First-principles data

r2SCAN with HSE06 band edges run on crystalline Ti3Mg on top of a-Al2O3 (remark: a learned potential made the glass; doubtful) finished: p-type barrier height = 4.867 eV
r2SCAN with dielectric-dependent hybrid r2SCAN band edges run on epitaxial SrTiO3 deposited on Ge(100), with 0 added O atoms (remark: this method failed its lab check) finished: hole barrier from the semiconductor into the insulator = 2.75 eV